HSE run on Y3ScO6 (space group R-3), +1.5% biaxial strain in the (10-10) plane finished: volume = 14.3 Å³ per atom
r²SCAN run on Br5 Rb2 V1 (space group I4mm), -1.6% uniaxial strain parallel to [001] finished: magnetic moment per atom = 0.25 Bohr magnetons per atom